Simulation summary

formula & system & functional & remark & in-plane surface stress τ in the direction of the 7.67 Å cell vector (positive in tension) [N/m] & surface stress τ transverse to the 7.67 Å unit-cell edge (τ > 0 tensile) [N/m] & absolute off-diagonal component of the surface stress tensor, with one axis along the 7.67 Å cell edge [N/m] \\
\hline
substrate-free cubic CeO$_2$ film (Fm-3m fluorite phase, (111) orientation, 5 cation layers) & 3 O removed per 51 Å² of each surface, with 2 F added in place of each & r²SCAN+rVV10 & not checked against measurements & -0.18 & -0.20 & 0.02 \\